Computed values

compound	symmetry	theory	result
C16H14O10	P-1	r2SCAN+rVV10	stiffness coefficient c24 0.6 GPa; stiffness coefficient c25 -2.1 GPa; stiffness coefficient c26 -3.4 GPa; stiffness coefficient c34 13.4 GPa; stiffness coefficient c35 -1.6 GPa; stiffness coefficient c36 -7.8 GPa
NaBaFe2F9	P2_1/c	HSE	calculated smallest valence-to-conduction band separation at the same k-point 5.27 eV
silver hexafluoroantimonate	P-31c	r²SCAN	effective mass of holes in the a–b plane 30 m_e; effective hole mass along the crystallographic c axis 6.4 m_e
Cs2TlGe2I7	C2/m	r2SCAN+rVV10	average net Bader charge per Cs atom 0.83 e; average net Bader charge per Tl atom 0.74 e; average net Bader charge per Ge atom 0.73 e; average net Bader charge per I atom -0.55 e
Zr5Co4Ru	P4/mmm	r²SCAN	net magnetic moment μ 0.40 μ_B/atom
Sr3P14	P21/c	HSE	calculated band gap 2.54 eV
CrNiPd4	C2/m	r²SCAN	m(Ni) 1.08 Bohr magnetons
AgNiRuF6	P-31c	r2SCAN+U	energy above hull (E_hull) 56 meV atom⁻¹; density 4.99 g/cc
Li2NiCl4	Cmmm	r2SCAN+U	energy above hull (E_hull) 0.0 meV atom⁻¹; density 2.72 g/cc
K3Sb2	C2/c	r2SCAN+rVV10	partial DOS of Sb 5s states at E_F per eV and Sb atom 0.005; partial DOS of Sb 5p states at E_F per eV and Sb atom 1.77
Sr2Zn4GaSn3	P-4m2	r²SCAN	reflectance at 450 nm 57 %; reflectance at 550 nm 55 %; reflectance at 633 nm 50 %; reflectance at 650 nm 49 %
C8H17ClF2N3O2P	P-1	r2SCAN+rVV10	n(O 2p) per atom summed over filled states 4.8; band center ε_2p − E_VBM of occupied O states -2.68 eV; n(N 2p) per atom summed over filled states 4.1; band center ε_2p − E_VBM of occupied N states -4.41 eV; n(Cl 3p) per atom summed over filled states 5.0; band center ε_3p − E_VBM of occupied Cl states -2.80 eV
C2H4N8O6	P-1	r2SCAN+rVV10	mean atoms-in-molecules (AIM) basin volume for C 5.8 Å3; mean atoms-in-molecules (AIM) basin volume for H 2.6 Å3; mean atoms-in-molecules (AIM) basin volume for O 15.8 Å3; mean atoms-in-molecules (AIM) basin volume for N 10.8 Å3
Cs2HgPtCl6	I4/mmm	r2SCAN+rVV10	EFG V_zz (Cs) -0.44 ×10²¹ V/m²; EFG asymmetry parameter η at the Cs site 0.00; absolute value of the nuclear quadrupole coupling constant of cesium 0.036 MHz; highest-frequency Cs NQR line 0.008 MHz
YPt4Ge12	Im-3	r²SCAN	Fermi-level density of states g(E_F) in the presence of SOC 0.49 per eV per atom
Sr2RuGa2	C2/m	r²SCAN	real part of the dielectric constant at a wavelength of 633 nm -1.9; imaginary permittivity ε″ at 633 nm 15